DFT results

At the r2SCAN level, Mg2SeS (space group Pmmn) shows a formation energy per atom of -1.54 eV atom⁻¹. According to r²SCANh, In₅Zn₇N₈ (space group P3m1, trigonal) has a formation energy per atom of -0.01 eV atom⁻¹. At the r²SCAN+rVV10 level, ordered BaHf₀.₅Ti₀.₅S₃ (space group P3m1, trigonal) shows a formation energy per atom of -2.04 eV atom⁻¹. According to r²SCAN+rVV10, Ca3CdS4 (space group Pm-3m) has a formation energy per atom of -2.03 eV atom⁻¹. At the r2SCAN level, Zr12CdTlC6Te4 (space group P3) shows a formation energy per atom of -0.89 eV atom⁻¹. At the r2SCAN level, PtMg₂O₄ (space group P1, triclinic) shows a formation energy per atom of -1.99 eV atom⁻¹. According to r2SCAN, CoAu7Bi6Sb10 (space group R-3) has a formation energy per atom of -0.01 eV atom⁻¹. At the r2SCAN level, C14 MgCo2 (space group P63/mmc) shows a formation energy per atom of 0.02 eV atom⁻¹. According to r2SCAN, rock-salt CdO has a formation energy per atom of -1.26 eV atom⁻¹. Measurements on it find a formation enthalpy of -258.4 kJ/mol (cubic, 298 K). At the r2SCAN level, Rh₈Hf₂CsSb₂ (space group P4/mmm, tetragonal) shows a formation energy per atom of -0.67 eV atom⁻¹. According to r²SCAN+rVV10, Tl₂Se (space group P6₃/mmc, hexagonal) has a formation energy per atom of -0.39 eV atom⁻¹. In experiments on Tl2Se (phase not stated), the formation enthalpy is -22.12 kcal/mol (298 K). At the r2SCAN level, Co₂FeB₃ (space group Pnma, orthorhombic) shows a formation energy per atom of -0.24 eV atom⁻¹.